Calculated properties

Crystal	Space group	System	Method	Remark	Result
trigonal Se	-	+1.6% biaxial (10-10) strain at constant perpendicular cell length	PET-OMat-S+D3(BJ) (machine-learned potential)	-	energy relative to the unstrained cell 3.118 meV/atom; mean in-plane stress, positive in tension 1.150 GPa
Cu3Au-type PtNi3	-	keeping the MnNi3 lattice	DFT-PBE	-	calculated band gap 0.0 eV
AgSiF6	P-1	-	DFT-PBEsol	-	density of states within about 0.2 eV of the Fermi level 0.674 states/eV per atom
Ti4InAlP2	P-6m2	-	MACE-MPA-0 (machine-learned potential)	-	shear modulus (Hill average) 54.45 GPa; Young's modulus (Hill average) 140.9 GPa; elastic constant C11 159.6 GPa; elastic constant C12 82.56 GPa; elastic constant C13 91.44 GPa; elastic constant C33 177.2 GPa
Ag2ZnPbS4	I-42m	(100) plane strained biaxially by +2.4%	DFT-PBE	-	energy relative to the unstrained cell 3.653 meV/atom; mean in-plane stress, positive in tension 1.031 GPa
Hf3Nb3CN5	P2/m	-	DFT-PBE	-	calculated band gap 0.0 eV
Pd2GeSi	Pmn21	-	DFT-r2SCAN	-	density of states within about 0.2 eV of the Fermi level 0.235 states/eV per atom
HgZn2S3	P3m1	(0001) plane strained biaxially by +1%	Stillinger-Weber (force field)	-	energy relative to the unstrained cell 1.814 meV/atom; mean in-plane stress, positive in tension 1.362 GPa
MgSn2O3	-	2D sheet, uniaxial strain of +1% parallel to the shortest primitive vector	DFT (LDA)	-	energy relative to the unstrained cell 0.776 meV/atom; uniaxial stress, positive in tension 0.842 N/m
ZnAuCu	Imma	-	DFT-PBE	-	density 11.09 g/cm³; mean distance to the nearest neighbour 2.617 Å; lattice constant a 4.824 Å; lattice constant b 5.723 Å; lattice constant c 7.070 Å; mean distance from the Zn site to its 16 nearest neighbours 3.078 Å
Ba2HfO4	I4/mmm	-	DFT-PBEsol	-	mean distance to the nearest neighbour 2.243 Å; lattice constant a 4.144 Å; lattice constant c 13.44 Å; mean distance from the Hf site to its 6 nearest neighbours 2.079 Å
24R-SiC	R3m	+3% biaxial (0001) strain at constant perpendicular cell length	MACE-MPA-0 (machine-learned potential)	-	energy relative to the unstrained cell 33.16 meV/atom; mean in-plane stress, positive in tension 15.72 GPa
LiMgPdHg	F-43m	-	DFT-PBE	-	volume 17 Å³/atom
In4GaAlP6	Cm	-	r2SCAN+D3(BJ)	-	calculated smallest direct gap 1.498 eV
Sn3HfO8	Pmmm	-	BLYP	doubtful: it includes the strain energy of another functional's geometry	formation energy -2.0 eV/atom
In4GaAl2P7	R3m	at 1 GPa	DFT-PBE	-	electron effective mass 0.11 m_e